rev-vdW-DF2 gives the reaction NiCp(NO)* → Ni(Cp)* + NO* on Ni-terminated δ-Ni2Si(100) (axes b < a < c) precovered with 4.8 I per nm² (A = 1.05 nm²) (remark: this method missed its lab check on clean surfaces' barriers; no saddle was found on the path; it binds differently on the clean surface) an energy of the proposed path's top less that on the clean surface, both relative to the gas of 1.18 eV.